Within DFT-PBEsol, Li2O in Fm-3m (+2.4% biaxial strain in the (111) plane, other dimensions held) is found to have a nearest-neighbor distance averaged over all atoms of 1.986 Å, a shortest O–neighbor distance in the first coordination shell of 1.986 Å and a longest O bond length in the first coordination shell of 2.028 Å.
rock salt BaSe in Fm-3m (under uniaxial strain of -1.5% in the [110] direction, other dimensions fixed) was studied in DFT-PBEsol, where its nearest-neighbor distance averaged over all atoms equals 3.255 Å, its shortest Ba–neighbor distance in the first coordination shell equals 3.255 Å and its longest Ba bond length in the first coordination shell equals 3.279 Å.
Within DFT-PBEsol, alpha-Hf (+1.5% [0001]/[11-20] shear strain) is found to have a nearest-neighbor distance averaged over all atoms of 3.076 Å, a shortest Hf–neighbor distance in the first coordination shell of 3.076 Å and a longest Hf bond length in the first coordination shell of 3.160 Å.
Within DFT-PBEsol, TiNiSi in F-43m (+2.4% uniaxial strain along [001], other dimensions held) is found to have a nearest-neighbor distance averaged over all atoms of 2.407 Å, a shortest Ni–neighbor distance in the first coordination shell of 2.407 Å and a longest Ni bond length in the first coordination shell of 2.407 Å.
Within DFT-r2SCAN, K2PdBr4 in P4/mmm (+3% uniaxial strain along [001], other dimensions held) is found to have a nearest-neighbor distance averaged over all atoms of 2.740 Å, a shortest Br–neighbor distance in the first coordination shell of 2.460 Å and a longest Br bond length in the first coordination shell of 2.460 Å.
trigonal Ca1 Ga1 H1 Si1 in P3m1 (biaxial ε∥ = +3%, (0001) plane) was studied in DFT-PBEsol (remark: doubtful), where its nearest-neighbor distance averaged over all atoms equals 2.096 Å and its strain perpendicular to the (0001) plane equals -1.995 %.
Within DFT-PBEsol, L12 ScAl3 (constrained to the ScGa3 lattice) is found to have a nearest-neighbor distance averaged over all atoms of 2.863 Å and a ⟨dNN⟩ (Al site, 12-fold coordination) of 2.863 Å.
Within DFT-PBEsol, α-AlH3 ((0001)-plane biaxial strain: +1.5%, cell clamped out of plane) is found to have a nearest-neighbor distance averaged over all atoms of 1.729 Å, a shortest Al–neighbor distance in the first coordination shell of 1.729 Å and a longest Al bond length in the first coordination shell of 1.729 Å.
Within DFT-PBEsol, rutile-type OsO2 ((001)-plane biaxial strain: +3%, cell clamped out of plane) is found to have a nearest-neighbor distance averaged over all atoms of 1.994 Å, a shortest Os–neighbor distance in the first coordination shell of 1.994 Å and a longest Os bond length in the first coordination shell of 2.023 Å.
Within DFT-PBEsol, alpha-NbPd3 (+1.2% [001]/[110] shear strain) is found to have a nearest-neighbor distance averaged over all atoms of 2.741 Å, a shortest Pd–neighbor distance in the first coordination shell of 2.740 Å and a longest Pd bond length in the first coordination shell of 2.791 Å.
AlB2-type ZrB2 ((11-20)-plane biaxial strain: -2.4%, cell clamped out of plane) was studied in DFT-PBEsol, where its nearest-neighbor distance averaged over all atoms equals 2.007 Å, its shortest B–neighbor distance in the first coordination shell equals 1.776 Å and its longest B bond length in the first coordination shell equals 1.812 Å.
Within DFT-PBEsol, tetragonal B1 Ga1 P2 in P-4m2 ((001)-plane biaxial strain: +3%, cell clamped out of plane) is found to have a nearest-neighbor distance averaged over all atoms of 2.148 Å, a shortest B–neighbor distance in the first coordination shell of 2.089 Å and a longest B bond length in the first coordination shell of 2.089 Å.
tetragonal P2 Ru2 Y1 in I4/mmm (constrained to the YRu2Ge2 lattice) was studied in DFT-PBEsol, where its nearest-neighbor distance averaged over all atoms equals 2.565 Å and its ⟨dNN⟩ (P site, 5-fold coordination) equals 2.437 Å.
Within DFT-PBEsol, antifluorite Li2S in Fm-3m (+4.5% shear strain between [110] and [001]) is found to have a nearest-neighbor distance averaged over all atoms of 2.412 Å, a shortest Li–neighbor distance in the first coordination shell of 2.412 Å and a longest Li bond length in the first coordination shell of 2.490 Å.
Within DFT-PBEsol, rock-salt PbTe in Fm-3m (+1.5% biaxial strain in the (001) plane, other dimensions held) is found to have a nearest-neighbor distance averaged over all atoms of 3.222 Å, a shortest Te–neighbor distance in the first coordination shell of 3.222 Å and a longest Te bond length in the first coordination shell of 3.270 Å.
rock salt SrS in Fm-3m (under uniaxial strain of +2.4% in the [111] direction, other dimensions fixed) was studied in DFT-PBEsol, where its nearest-neighbor distance averaged over all atoms equals 3.012 Å, its shortest Sr–neighbor distance in the first coordination shell equals 3.012 Å and its longest Sr bond length in the first coordination shell equals 3.012 Å.
Within DFT-PBEsol, cubic Bi1 Mg1 Pd1 in F-43m (constrained to the MgNiBi lattice) is found to have a nearest-neighbor distance averaged over all atoms of 2.675 Å and a ⟨dNN⟩ (Pd site, 8-fold coordination) of 2.675 Å.
B1 SrSe (under uniaxial strain of +1.5% in the [001] direction, other dimensions fixed) was studied in DFT-PBEsol, where its nearest-neighbor distance averaged over all atoms equals 3.098 Å, its shortest Se–neighbor distance in the first coordination shell equals 3.098 Å and its longest Se bond length in the first coordination shell equals 3.144 Å.
Within DFT-PBEsol, rhombohedral Al1 B1 P2 in R3m ((11-20)-plane biaxial strain: -1.5%, cell clamped out of plane) is found to have a nearest-neighbor distance averaged over all atoms of 2.052 Å, a shortest B–neighbor distance in the first coordination shell of 1.945 Å and a longest B bond length in the first coordination shell of 2.097 Å.
Within DFT-PBEsol, half-Heusler TiCoSb in F-43m (+2.4% biaxial strain in the (001) plane, other dimensions held) is found to have a nearest-neighbor distance averaged over all atoms of 2.559 Å, a shortest Sb–neighbor distance in the first coordination shell of 2.559 Å and a longest Sb bond length in the first coordination shell of 2.559 Å.
Within DFT-PBEsol, hexagonal Au2 Ba1 in P6/mmm ((10-10)-plane biaxial strain: +1%, cell clamped out of plane) is found to have a nearest-neighbor distance averaged over all atoms of 2.998 Å, a shortest Au–neighbor distance in the first coordination shell of 2.771 Å and a longest Au bond length in the first coordination shell of 2.772 Å.
Within DFT-PBEsol, rhombohedral N2 Si1 Zn1 in R-3m ((0001)-plane biaxial strain: +1.6%, cell clamped out of plane) is found to have a nearest-neighbor distance averaged over all atoms of 2.006 Å, a shortest Si–neighbor distance in the first coordination shell of 1.936 Å and a longest Si bond length in the first coordination shell of 1.936 Å.
Within DFT-PBEsol, MgZnSe2 in R-3m (-3.6% uniaxial strain along [0001], other dimensions held) is found to have a nearest-neighbor distance averaged over all atoms of 2.635 Å, a shortest Mg–neighbor distance in the first coordination shell of 2.684 Å and a longest Mg bond length in the first coordination shell of 2.684 Å.
rock salt ScN in Fm-3m ((001)-plane biaxial strain: +2.25%, cell clamped out of plane) was studied in DFT-PBEsol, where its nearest-neighbor distance averaged over all atoms equals 2.233 Å, its shortest N–neighbor distance in the first coordination shell equals 2.233 Å and its longest N bond length in the first coordination shell equals 2.283 Å.
Within DFT-PBEsol, NiCu2Ag in P4/mmm (on the lattice of NiCu2Zn) is found to have a nearest-neighbor distance averaged over all atoms of 2.504 Å and a ⟨dNN⟩ (Ag site, 12-fold coordination) of 2.529 Å.
hexagonal I1 In1 in P63/mmc (constrained to the LaI lattice) was studied in DFT-PBEsol, where its nearest-neighbor distance averaged over all atoms equals 3.268 Å and its ⟨dNN⟩ (In site, 6-fold coordination) equals 3.268 Å.
Within DFT-PBEsol, tetragonal ordered Mg0.5Zn0.5O in P4/mmm ((110)-plane biaxial strain: +2.4%, cell clamped out of plane) is found to have a nearest-neighbor distance averaged over all atoms of 2.123 Å, a shortest Mg–neighbor distance in the first coordination shell of 2.123 Å and a longest Mg bond length in the first coordination shell of 2.174 Å.
AgAl4 in I4/mmm (on the lattice of CuAl4) was studied in DFT-PBEsol, where its nearest-neighbor distance averaged over all atoms equals 2.735 Å and its ⟨dNN⟩ (Ag site, 12-fold coordination) equals 2.763 Å.
tetragonal Ca1 Li2 O4 Pb1 in I-42m (constrained to the Li2CaGeO4 lattice) was studied in DFT-PBEsol, where its nearest-neighbor distance averaged over all atoms equals 1.948 Å and its ⟨dNN⟩ (Pb site, 4-fold coordination) equals 2.051 Å.
Within DFT-r2SCAN, hexagonal Mo1 Si2 in P6422 (constrained to the CrSi2 lattice) is found to have a nearest-neighbor distance averaged over all atoms of 2.448 Å and a ⟨dNN⟩ (Mo site, 10-fold coordination) of 2.497 Å.
Na3As-type Li3P ((11-20)-plane biaxial strain: +1.5%, cell clamped out of plane) was studied in DFT-PBEsol, where its nearest-neighbor distance averaged over all atoms equals 2.484 Å, its shortest P–neighbor distance in the first coordination shell equals 2.438 Å and its longest P bond length in the first coordination shell equals 2.784 Å.
orthorhombic Al2 As3 In1 in Imm2 (constrained to the GaAl2As3 lattice) was studied in DFT-PBEsol, where its nearest-neighbor distance averaged over all atoms equals 2.426 Å and its ⟨dNN⟩ (In site, 4-fold coordination) equals 2.567 Å.